r²SCAN gives an In atom (neighbours O at 2.07, 2.10, 2.14, 2.22 and 2.24 Å; nearest metal Zn at 3.17 Å; 4.54 Å from the defect) at an O vacancy (charge +1; the missing O was bonded to 2 In and 1 Ga; nearest metals Ga at 1.8 Å, In at 2.3 Å, In at 2.6 Å, Zn at 2.7 Å and Ga at 3.1 Å) in amorphous InGaZnO4 with a low mass density of 4.75 g cm⁻³ (remark: a learned potential made the glass; this form is never the stable one in HSE06) a s contribution to the local spin moment in the PAW sphere of 0.003 electrons, a l = 1 projected spin population in the atom's PAW augmentation sphere of 0.001 electrons and a n_d↑ − n_d↓ in the atom's PAW sphere of 0.000 electrons.